DFT results

## InGa3Se2S2 (Pm)
PBE+D3(BJ) results
volume: 24 Å³/atom